When Mg3Hf2Nb2S8 in Cm, #8 is calculated with DFT-r2SCAN, the density ρ is 5.48 g/cm3, the ΔE vs. competing phases is 52 meV per atom and the atomization energy per atom is 5.14 eV atom⁻¹.

When Mg6Co7 in R-3m, #166 is calculated with DFT-PBE, the density ρ is 4.94 g/cm3, the ΔE vs. competing phases is 49 meV per atom, the atomization energy per atom is 3.37 eV atom⁻¹ and the electronic DOS g(EF) is 0.99 per eV per atom.

In experiments on K2NaInAs2 (orthorhombic), the density is 3.461 g/cm³ (calculated from X-ray cell). We ran DFT-PBE on K2NaInAs2 in Ibam, #72 and found that its density ρ is 3.34 g/cm3, its ΔE vs. competing phases is -43 meV per atom and its atomization energy per atom is 2.35 eV atom⁻¹.

We ran r2SCAN+rVV10 on FrBa2BiAt2 in P-3m1, #164 and found that its density ρ is 6.02 g/cm3.

We ran r2SCAN+rVV10 on Ni2PdI6 in P-31m and found that its density ρ is 6.13 g/cm3, its ΔE vs. competing phases is 32 meV per atom and its atomization energy per atom is 2.84 eV atom⁻¹.

When Ta3Nb3Au2 in R32, #155 is calculated with DFT-r2SCAN, the density ρ is 14.25 g/cm3, the ΔE vs. competing phases is 36 meV per atom, the atomization energy per atom is 6.35 eV atom⁻¹ and the electronic DOS g(EF) is 1.39 per eV per atom.

We ran DFT-r2SCAN on CaMnFeGe2 in I-4m2, #119 and found that its density ρ is 5.47 g/cm3, its ΔE vs. competing phases is 54 meV per atom, its atomization energy per atom is 3.93 eV atom⁻¹ and its electronic DOS g(EF) is 0.24 per eV per atom.

We ran r2SCAN+U on Na2VIO7 in P-1, #2 and found that its density ρ is 3.74 g/cm3 and its ΔE vs. competing phases is 32 meV per atom.

When niobium oxydichloride in C2, #5 is calculated with r2SCAN+rVV10, the density ρ is 3.71 g/cm3, the ΔE vs. competing phases is -37 meV per atom and the atomization energy per atom is 5.19 eV atom⁻¹.

We ran DFT-PBE on HgCrF6 in R-3, #148 and found that its density ρ is 5.07 g/cm3, its ΔE vs. competing phases is -27 meV per atom and its atomization energy per atom is 3.47 eV atom⁻¹.

We ran DFT-PBE on Sc5Ge3 in P63/mcm, #193 and found that its density ρ is 4.53 g/cm3, its ΔE vs. competing phases is -131 meV per atom, its atomization energy per atom is 4.82 eV atom⁻¹ and its electronic DOS g(EF) is 0.61 per eV per atom.

When BeCN2 in I-42d, #122 is calculated with DFT-r2SCAN, the density ρ is 2.16 g/cm3 and the atomization energy per atom is 5.78 eV atom⁻¹.

We ran DFT-r2SCAN on Cr2TeO6 in P42/mnm, #136 and found that its density ρ is 5.81 g/cm3, its ΔE vs. competing phases is -77 meV per atom and its atomization energy per atom is 4.81 eV atom⁻¹.

Measurements on KCaF3 (Pnma) find a density of 2.67 g/cm³ (single crystal, laser host, lightly Yb-doped). We ran DFT-r2SCAN on KCaF3 in Pnma and found that its density ρ is 2.73 g/cm3, its ΔE vs. competing phases is 1 meV per atom and its atomization energy per atom is 4.83 eV atom⁻¹.

We ran DFT-r2SCAN on K2Ca2CuO2(CO3)2 in Cmce and found that its density ρ is 3.34 g/cm3, its ΔE vs. competing phases is 15 meV per atom and its atomization energy per atom is 5.30 eV atom⁻¹.

We ran DFT-r2SCAN on Li5Mn2BiN2 in Cmcm and found that its density ρ is 4.12 g/cm3, its ΔE vs. competing phases is 218 meV per atom, its atomization energy per atom is 3.01 eV atom⁻¹ and its electronic DOS g(EF) is 0.12 per eV per atom.

When K3Au3Bi2 in R-3m, #166 is calculated with r2SCAN+rVV10, the density ρ is 7.78 g/cm3 and the atomization energy per atom is 2.82 eV atom⁻¹.

In the lab, VO2 (P21/c) shows a density of 4.65 g/cm³. In the lab, VO2 (monoclinic, P21/c) shows a cohesive energy of 5.9241 eV per atom (0 K). When vanadium(IV) oxide in Pbcn, #60 is calculated with DFT-r2SCAN, the density ρ is 4.74 g/cm3, the ΔE vs. competing phases is -3 meV per atom, the atomization energy per atom is 6.06 eV atom⁻¹ and the electronic DOS g(EF) is 0.14 per eV per atom.

When Fe5O8 in C2/m, #12 is calculated with DFT-r2SCAN, the density ρ is 4.65 g/cm3 and the atomization energy per atom is 5.11 eV atom⁻¹.

We ran r2SCAN+U+rVV10 on Mn4O3(AsO4)2 in P-1, #2 and found that its density ρ is 4.78 g/cm3 and its ΔE vs. competing phases is 31 meV per atom.

When MnVF5 in C2/m, #12 is calculated with r2SCAN+U, the density ρ is 3.51 g/cm3.

As measured, TlI (Cmcm) has a cohesive energy of 2.1 eV per atom. As measured, TlI (yellow rhombic, Cmcm) has a density of 7.1 g/cm³. We ran r2SCAN+rVV10 on thallous iodide in I4/m, #87 and found that its density ρ is 6.28 g/cm3, its ΔE vs. competing phases is 114 meV per atom and its atomization energy per atom is 2.51 eV atom⁻¹.

We ran DFT-r2SCAN on Mg5Ag in P-6m2, #187 and found that its density ρ is 3.00 g/cm3, its ΔE vs. competing phases is 58 meV per atom, its atomization energy per atom is 1.94 eV atom⁻¹ and its electronic DOS g(EF) is 0.26 per eV per atom.

When ScInO3 in R-3 is calculated with DFT-r2SCAN, the density ρ is 5.65 g/cm3, the ΔE vs. competing phases is 37 meV per atom and the atomization energy per atom is 5.81 eV atom⁻¹.